{"formula": "zirconium in aluminum at +1 GPa and 520 °C", "xc": "PBEsol barriers and modes in the five-frequency model", "remark": "positive pressure is hydrostatic tension", "log10 of the solute's D in cm²/s": -13.33}
{"formula": "beta-PdZn", "sg": "No. 123", "xc": "r2SCAN", "density [g/cm³]": 10.25, "energy above competing phases [meV/atom]": -69, "cohesive energy [eV/atom]": 3.38, "states at Fermi level [per eV per atom]": 0.20}
{"formula": "ScNi3Ru3P4 (1 1 -1) surface", "sg": "No. 6", "xc": "RPBE", "barrier to splitting gaseous CO in RPBE [eV]": 0.25, "barrier to splitting adsorbed CO in RPBE [eV]": 2.10, "transition-state energy for splitting CO in RPBE [eV]": 0.25, "adsorption energy of whole CO in RPBE [eV]": -1.85, "energy of CO's fragments side by side in RPBE [eV]": -0.78}
{"formula": "CsAs4O6Cl", "sg": "No. 191", "xc": "vdW-DF3-opt2", "volume [Å³/atom]": 19.1}
{"formula": "Zr2AsS2", "sg": "No. 166", "xc": "r2SCAN+rVV10", "density [g/cm³]": 4.89, "energy above competing phases [meV/atom]": 78, "cohesive energy [eV/atom]": 5.81, "states at Fermi level [per eV per atom]": 0.42}
{"formula": "RbBaH3", "sg": "No. 148", "xc": "r2SCAN+rVV10", "net moment [μB/atom]": 0.00}
{"formula": "MoC on 2.2 nm HfO2 and 0.5 nm SiO2, oxygen plane with 1 C and 2 N", "xc": "PBE", "work of separation [J/m²]": 6.89}
{"formula": "CaRuSi", "sg": "P4/nmm", "xc": "PBE", "volume [Å³/atom]": 20.3}
{"formula": "BiTe2", "sg": "No. 12", "xc": "r2SCAN+rVV10", "density [g/cm³]": 7.32, "energy above competing phases [meV/atom]": 104, "cohesive energy [eV/atom]": 2.64, "states at Fermi level [per eV per atom]": 0.21}
{"formula": "YSiBr", "sg": "No. 129", "xc": "r2SCAN", "net moment [μB/atom]": 0.00}
{"formula": "tetragonal Nb5Ge3 (1 0 1) surface", "xc": "RPBE", "adsorption energy of H by RPBE [eV]": -0.99, "adsorption energy of N by RPBE [eV]": -2.15, "adsorption energy of H less that of N by RPBE [eV]": 1.17}
{"formula": "AgSe", "sg": "No. 225", "xc": "r2SCAN", "net moment [μB/atom]": 0.00}